Crystal, Space group, Case, Theory, Result, observed
SrCuSb, P63/mmc, -, r²SCAN+rVV10, density 5.88 g/cm³; energy above competing phases -56 meV/atom; cohesive energy 3.79 eV/atom, -
Al₂AsSe₆Y, #6, -, r²SCAN+rVV10, formation energy -1.0 eV per atom, -
Cd2B5O9At·H2O, P1, -, HSE, calculated least direct gap 3.89 eV, -
fluorite-type Cl₂Sr, -, -, r²SCAN+rVV10, density 3.14 g/cm³; energy above competing phases 9 meV/atom; cohesive energy 4.45 eV/atom, "density 3.052 g/cm³ (cubic, 298 K), cohesive energy 295.9 kcal/mol"
NaMnF3, Pnma, -, r²SCAN+U, shear modulus 29 GPa; Young's modulus 76 GPa, -
strontium palladium hydride (SrPdH₂), #123, -, anisotropic Eliashberg theory in PBEsol, superconducting temperature by anisotropic Eliashberg theory 0.6 K, -
AgSSe, #31, -, r²SCAN, "spin polarisation of the current, negative for the minority spin 0.0 %", -
osmium beryllium silicide (OsBeSi), #62, -, "a learned potential, on a structure that the potential relaxed and DFT didn't", "volume by a learned potential, on a structure that it relaxed and DFT didn't 11.29 Å³ per atom; formation energy by a learned potential, on a structure that it relaxed and DFT didn't -0.425 eV per atom; energy above rivals by a learned potential, on a structure that it relaxed and DFT didn't 56 meV per atom", -
hafnium antimonide (HfSb), #63, -, "r²SCAN, from the optical spectrum", plasma energy of the free electrons 2.28 eV, -
bismuth indium telluride (BiInTe₃), #11, -, r²SCAN+rVV10, density 7.06 g/cm³; cohesive energy 2.86 eV/atom, -
P4O9, Pm, "gap: own, wavelength: 589, thickness: 500", "r²SCAN with independent particles and r²SCAN's gap, at 589 nm", "refractive index at 589 nm, if that lies below the direct gap 1.76; birefringence at 589 nm, if that lies below the direct gap 0.164", -
Ti₅AlC₃H, #160, -, r²SCAN, volume 12 Å³ per atom, -
S₄SbTl, #125, -, rev-vdW-DF2, volume 24 Å³ per atom, -
Y3H4Cl2, P-3m1, "wavelength: 633, thickness: 10", GGA-PBE, least plasma energy over polarisations 0.13 eV; reflectance at 633 nm 39 %; plasmonic quality −ε1/ε2 at 633 nm 0.06; lightness L* 64; redness a* 4; yellowness b* 5, -
CaNi₃Zn₂ intermetallic, #65, -, "phonons alone in r²SCAN, at 300 K", mean free path of electrons at 300 K in r2SCAN 13.4 nm, -
Ga₃InS₃Se, #156, "gap: own, wavelength: 589, thickness: 500", r²SCAN, birefringence at 589 nm 0.069, -
BiIO₄, #14, -, "r²SCAN, of the electrons alone, at long wavelengths", refractive index 2.295; birefringence 0.193, -
thallium scandium gallium oxide (TlSc₂Ga₃O₉), #185, -, r²SCAN, bulk modulus 182 GPa, -
barium copper tin sulfide (BaCu₂SnS₄), #152, -, r²SCAN, volume 23 Å³ per atom, -
ScRhBi intermetallic, #216, -, "phonons alone in r²SCAN, at 300 K", mean free path of electrons at 300 K 4.4 nm, -
barium selenide (BaSe₃), #113, -, r²SCAN+rVV10, density 5.52 g/cm³; energy above competing phases -43 meV/atom; cohesive energy 3.85 eV/atom, "density 5.52 g/cm³ (BaS3 type, X-ray powder diffraction)"
BFO₃Pb₂, #176, -, r²SCAN, formation energy -2.1 eV per atom, -
ISbTe, #160, -, r²SCAN+rVV10, "hole mass in the heaviest direction 0.74 mₑ; holes' distance to the next band at their edge 1.20 eV; electrons' least distance to the next band, among the states near their edge 0.41 eV; holes' least distance to the next band, among the states near their edge 1.07 eV; greatest mass of either carrier in any direction 0.74 mₑ; greater of the two carriers' density-of-states masses 1.43 mₑ", -
Ti4NbC4N, R-3m, -, r²SCAN, formation energy -1.1 eV per atom, -